MS1 predicts that Fr2BaSrF6 (Fm-3m) has a formation energy of -3.4 eV/atom. TM predicts that tetragonal CsRbAgCl₇ (No. 119) has a formation energy of -1.1 eV/atom. DFT (r2SCAN) predicts that orthorhombic Zn₄STe₃ (No. 25) has a formation energy of -0.6 eV/atom. BEEF-vdW gives trigonal Zr₂S₃Te (No. 156) a formation energy of -1.4 eV/atom.